Crystal & Space group & Method & Theoretical smallest direct gap [eV] \\
\hline
KLiZnSe2 & I-4m2 & GW (G₀W₀@r2SCAN) & 3.434 \\